## Co7Pt6 [R-3m]
MEAM (force field) results
average volume per atom: 12.5 Å³ per atom

## Nb2GaC (niobium gallium carbide) [R-3m], (11-20) surface, 7.8 Å thick film
r2SCAN meta-GGA results
surface energy γ: 2.44 J/m²

## As4Ga6PSb [P1]
MACE-MPA-0 (machine-learned potential) results
bulk modulus B0: 49 GPa

## beta-NOTa, substitutional Zn impurity at the Ta site (Zn_Ta), sublattice concentration 1/8
SevenNet-l3i5 (machine-learned potential) results
ΔE_sub: 6.71 eV

## CsGdS2 [R-3m], neutral vacancy on the Cs sublattice (V_Cs), calculated in a cell of 28 atoms
r2SCAN meta-GGA results
net magnetic moment of the simulation cell (spin only): 48 Bohr magnetons
largest single-site spin moment (m_max): 7.003 Bohr magnetons

## InAl3P2SbAs [Cm]
TASK results
effective mass of electrons: 0.34 m_0

## Mo3W [Pm-3n], neutral antisite Mo on the W sublattice (Mo_W), calculated in a cell of 32 atoms
r2SCAN+SOC results
electronic density of states near the Fermi level (within about 0.4 eV): 0.551 states/eV per atom

## Zr2Si (dizirconium silicide) [I4/mmm], (100) surface, 5.8 Å thick film
r2SCAN meta-GGA results
mean distance to the closest neighbouring atom: 2.770 Å
slab thickness d between the centres of the outermost atoms: 4.633 Å
closest atom–atom distance: 2.680 Å